Computed values

| crystal | space group | case | method | remark | maximum zone-center phonon frequency (no LO-TO splitting) [cm-1] |
|---|---|---|---|---|---|
| Si2GeSn | P3m1 | +2% biaxial strain in the (0001) plane, other dimensions held | SevenNet-0 (machine-learned potential) | without LO-TO splitting | 329 |